Calculated properties

Calculations on the reaction SiH4(g) → SiH3* + H* (dissociative adsorption) at two atoms of one trimer (bare As and bare As) on clean InAs(111)B-(2×2) surface (1.92 nm² simulation cell) with rev-vdW-DF2//r2SCAN+rVV10 (remark: not checked against measurements; other bonds change too) yield an energy of reaction, from isolated reactants to product of 1.05 eV.
With DFT (r2SCAN), we obtain for a N(O)-Sr(Hf) pair in ferroelectric orthorhombic HfO2 (charge +2, at a 3-fold site of O, C1 symmetry, atom: the defect's N, with 2 O, 3 Hf and 1 Sr as neighbours) an Einstein frequency along the stiffest axis (all other atoms fixed) of 891 1/cm, a ν̃_E (intermediate-stiffness axis, all other atoms fixed) of 731 1/cm and an Einstein-oscillator wavenumber ν̃_E for one atom vibrating along its axis of smallest force constant in an otherwise rigid lattice of 369 1/cm.
With ωB97X-D3(BJ), we obtain for the exchange reaction SiBr4(g) + AlI3(g) → SiBr3I(g) + AlBrI2(g) an activation entropy ΔS‡ at 298 K and 1 bar for the singlet pathway from isolated reactants of -179.2 J/(mol K) and a vibrational zero-point component of Δ‡H on the singlet PES referenced to the separated reactants of 1.0 kJ mol⁻¹.
With ωB97M-V//r2SCAN+rVV10, we obtain for the reaction MgCl* + F* + SiCl4(g) → MgCl2* + SiFCl3(g) at a top Mg atom (originally bonded to 3 O and 3 F) on fluorinated MgO(111), with 13.1 F per nm² (in-plane supercell area: 1.22 nm2) (remark: not checked against measurements; a state may be metastable) a reaction energy for uptake of the ligand of 0.28 eV.
With DFT (r2SCAN), we obtain for a Ge dangling bond (backed by three Ge) near the interface of SiO2 on Ge(001) (1.1 Å into the Ge from interface 2, total charge +1, reaction: Ge-H + H on an anion → bare Ge + H2) (remark: one path at one site in one model; the reactants have a lower arrangement; r2SCAN's zero-point terms may not suit the hybrids; only H's modes are counted; not checked against measurements) a zero-point energy of the transition state minus that of the reactant state, with hydrogen of -0.125 eV, a ΔE_ZPE‡ (forward, D) of -0.089 eV, a zero-point vibrational energy correction to the reverse activation barrier, ordinary hydrogen (¹H) of 0.059 eV, a zero-point energy correction to the reverse barrier for deuterium of 0.042 eV, a ZPE correction to the reaction energy (H) of -0.185 eV and a difference in zero-point energy between products and reactants, with deuterium of -0.131 eV.
With HSE06-D3(BJ)//r2SCAN+rVV10, we obtain for the etch step (*Ge)2GeBr2 → the surface without it + GeBr2(g) (GeBr2 leaving; once the site has reacted with 1 HBr) on Ge(111):Br (1 Br per top Ge) (lateral cell size: 1.25 nm²) (remark: not checked against measurements; includes the relief of any strain from the step before; includes the strain of a crowded layer) a ΔE_rxn to the adsorbed (pre-desorption) products of 0.23 eV.
With LAK on r2SCAN geometries, we obtain for an O atom (bonded to 3 Ga; 3.33 Å from the defect) at interstitial H (charge -1; as H on metal; nearest metals Ga at 1.6 Å, Ga at 1.8 Å, Zn at 2.8 Å, Ga at 3.1 Å and In at 3.2 Å) in amorphous In-Ga-Zn oxide (In:Ga:Zn = 1:4:1) (remark: such values missed their lab check; a learned potential made the glass; usually not the lowest form at this charge) a ¹⁷O quadrupolar coupling constant C_Q of 4.99 MHz.
Calculations on the reaction CH3* + H* → CH4(g) (recombinative desorption) at facing atoms of two dimer rows (Si-CH3 and Ge-H) on otherwise adsorbate-free Si(001)-(2×1) (computational cell spanning 2.36 nm^2) with transition-state theory on r2SCAN+rVV10 (remark: this method missed its lab check on barriers; a bare dimer is flat rather than buckled in some state; a spin crossing wasn't calculated) yield a decimal log of the per-second rate constant for surmounting the reaction barrier at 400 °C of -5.5, a decimal log of the per-second rate constant for surmounting the reaction barrier at 600 °C of -1.2, a decimal log of the per-second rate constant for surmounting the reaction barrier at 800 °C of 1.6 and a decimal log of the per-second rate constant for surmounting the reaction barrier at 1000 °C of 3.5.
With r2SCAN with half a core hole, we obtain for an O atom (neighbours Zn at 1.96 Å (which has 4 O), Zn at 2.09 Å (4 O), In at 2.11 Å (5 O), In at 2.30 Å (5 O)) in low-density a-InGaZnO4 (ρ = 5.53 g/cm³) (no defects, quench #7, broadening = 1 eV, energy calibrated to expt. ZnO peak) (remark: such values missed their lab check; a learned potential made the glass) an O K-edge absorption onset at a cross section of 0.25 Mb of 531.60 eV, a center of mass of the O K-edge XAS spectrum between 528 and 548 eV of 538.25 eV, a 1st peak energy in O K-XANES (of 2 peaks) of 534.1 eV and an O K-edge photoabsorption peak location (no. 2 of 2) of 537.4 eV.
Calculations on an As(N)-Be(i) pair in hexagonal GaN (charge +2, Cs symmetry, local vibrational mode: the 7th highest of 7, mostly of atoms other than the defect's Be, in a phonon gap) with DFT (r2SCAN) (remark: its lab check passed, but had no case like this) yield a ν_harm of 363 1/cm.
Calculations on a bilayer of boron phosphide on MoSSe (S-Mo-Se from the bottom) in AbA Cb stacking (stacking listed bottom to top, anions in uppercase, layers strained to a common in-plane lattice constant) with optB86b-vdW (remark: not checked against measurements) yield a valence band edge referenced to the upper vacuum level of -5.107 eV and a conduction band edge Ec relative to the vacuum level on the upper side of -4.407 eV.
Calculations on the dissociation of adsorbed SiH2Cl2 into adsorbed SiHCl2 and H on the O-covered, Si-terminated Mo3Si(110) surface (17.0 O nm⁻²) (periodic surface cell of 1.35 square nanometres) with optB88-vdW//rev-vdW-DF2 (remark: the same calculation in rev-vdW-DF2 missed its lab check on clean surfaces' barriers; the surface itself rearranges; the layer rearranges into a lower form than its reference; it may split as it lands; the layer has a lower arrangement that the search missed; the barrier may be too high, as the path starts above the reactants' lowest state; counts from the reactant's rearranged layer; the top may be too high, as its layer is in a higher form than the reactant's; the search may have missed a lower arrangement of the layer; may include a further rebuilding of the surface) yield an activation energy from the adsorbed reactant of 6.45 eV.
Calculations on the wet-chemical oxidation of the Ge-Si bond in native-oxide-capped SiGe (Ge(OSiH3)2(SiH3)-SiH3 cluster) by aqueous H2O2 (reactants plus 3 explicit H2O, etchant conc. 1 M, multistep oxidative route) with r2SCAN-D4/SMD//B3LYP-D4 (remark: this method missed its lab check; the change with temperature is unreliable; ωB97M-V's barriers for Ge and SiGe are far above those from measured etch rates) yield a log10 of the Eyring rate constant per bond (s⁻¹) at 80 °C and 1 M etchant of 0.3.
Calculations on NiCp2 adsorbed on Ni/Si-terminated NiSi(111) precovered with 5.2 CH3 per nm² (periodic surface cell of 1.54 square nanometres) with rev-vdW-DF2 yield a net QTAIM charge on the adsorbate of -1.04 e, an adsorption-induced work function shift Δφ of -0.08 eV and a largest harmonic frequency of the adsorbed species of 3160 1/cm.
Calculations on a surface Ru atom (bonded to 9 Ru, and to 2 C of the adsorbate; 0.1 Å above the adsorbate-free surface's top heavy atom) beside intact adsorbed Pt(MeCp)Me3 on clean (0001) surface of ruthenium (areal coverage of 0.99 per square nanometer) with r2SCAN+rVV10 (remark: partly dissociated, with a bond stretched by over 18%; at best metastable, as a reacted form is lower) yield a min. Ru-Ru bond distance of 2.59 Å, a longest Ru–Ru bond length of 2.78 Å, a length of the shortest ruthenium–carbon bond to the adsorbate of 2.20 Å and a longest Ru–C(ads) bond length of 2.29 Å.
Calculations on selenium-doped P6₃mc InN with 2.78% substitution on the nitrogen sublattice (8.9×10²⁰ dopant atoms/cm³) (periodically doped with neutral impurities, r2SCAN cell parameters from before doping, excluding SOC) with DFT (r2SCAN) (remark: the same calculation in HSE06 missed its lab check) yield an EF − EV of 1.659 eV, a shift of the absorption edge to higher energy of 1.750 eV, an electron conductivity effective mass of 0.426 m₀ and an unscreened plasma frequency of 1.70 eV.
With r2SCAN+rVV10, we obtain for the reaction O-AlMe2* + tBuOH → O-AlMe(OtBu)* + CH4 (co-reactant's ligand exchange; following O-H* + AlMe3 → O-AlMe2* + CH4; the grafted Al is bonded to one O and one OH of the surface) on (101) surface of α-cristobalite SiO2 with 4.9 Q³ silanols per nm² (computational cell spanning 1.63 nm^2) (remark: charges from the smooth valence density) a Bader partial charge q of the Al reaction center in the transition state of 2.39 e and a Bader partial charge q of the C reaction center in the transition state of -0.79 e.
With CCSD(T)//ωB97X-D3(BJ), we obtain for the gas-phase dissociative ionization e⁻ + In(SiMe3)Cl2 → InCl2⁺ + SiMe3 + 2 e⁻ (remark: not checked against measurements) a reaction threshold energy from thermochemistry at 0 K of 10.99 eV.
Calculations on the reaction Ru(EtCp)2* → Ru(cyclo[C(CHCH3)CHCHCHCH])(EtCp)* + H* on Al-terminated RuAl(100) precovered with 2.5 CH3 per nm² (periodic surface cell of 1.61 square nanometres) with r2SCAN+rVV10//rev-vdW-DF2 (remark: the same calculation in rev-vdW-DF2 missed its lab check on clean surfaces' barriers) yield an activation energy from the adsorbed reactant of 1.35 eV and a transition-state energy relative to that on the clean surface, both referenced to the gas phase of -0.22 eV.
Calculations on Cl on O's site in amorphous In-Zn oxide (In:Zn = 1:3) (mean over sites) with HSE06 (relaxed in HSE06) + transition-state theory with r2SCAN prefactors (remark: a learned potential made the glass; not checked against measurements; a lower hop is often missed; one hop doesn't show how mobile it is) yield a log10 Γ for the lowest-barrier hop of Cl to another site, Γ in s⁻¹, q = +1, 100 °C of -13.9, a log10 Γ for the lowest-barrier hop of Cl to another site, Γ in s⁻¹, q = +1, 250 °C of -6.2 and a log10 Γ for the lowest-barrier hop of Cl to another site, Γ in s⁻¹, q = +1, 400 °C of -1.9.
Calculations on the etch step (*N)SiF3 + HF(g) + HF(g) → *NH + HF(g) + SiF4(g) (HF breaking the last Si-N back bond, with a second HF as the proton's relay; once the site has reacted with 2 HF) on amorphous Si3N4 with 4.3 NH2 and 4.3 NH per nm² (at a site where one Si atom starts bonded to F at 1.58, F at 1.58, F at 1.58, N at 1.67 Å, 1.16 nm² cell) with ωB97M-V//r2SCAN+rVV10 (remark: not checked against measurements; a proton is already shared or passed in the adsorbed state; one patch of a glass that a learned potential made; one site of one small amorphous model; the surface is metastable, as it has a lower form) yield a total adsorption energy of both molecules before reaction, negative if bound of -1.55 eV.
Calculations on the fourth intermediate in the aqueous cleavage of the Si-N bond of Si(NH2)2(OH)-NHSiH3 (a cluster model of silicon nitride) by OH⁻ (4 further explicit waters, etchant at 1 mol/L, associative path; at this point: adduct) with B3LYP-D4/C-PCM yield a d(Si–N) for the bond to the leaving group of 2.032 Å.
Calculations on a C atom (bonded to 3 F and C) of intact adsorbed CF3COOH on clean (0001) surface of cobalt (areal coverage of 1.19 per square nanometer) with PBEsol ΔSCF on r2SCAN+rVV10 geometries (remark: not checked against measurements) yield a vacuum-referenced C 1s binding-energy shift (work function of the adsorbate-free surface added) vs. gas-phase CF3COOH (C bonded to 3 F and C) of -2.50 eV.
Calculations on an O atom (bonded to 1 Ga and 3 Zn; 3.84 Å from the defect) at interstitial H (charge -1; as a hydroxyl; nearest metals Ga at 2.3 Å, Zn at 2.4 Å, Zn at 2.6 Å, Zn at 2.7 Å and Zn at 2.9 Å) in amorphous Ga-Zn oxide (Ga:Zn = 1:1) with DFT (r2SCAN) (remark: not checked against measurements; a learned potential made the glass; metals trap two of the electrons; without the cell's charged background, about 0.2 eV higher per unit of positive charge; with the core hole its sign may differ) yield a ΔEB(O 1s, initial state) with respect to the pristine-film O average of 0.29 eV and a defect-induced initial-state shift in the O 1s binding energy of the same atom of 0.13 eV.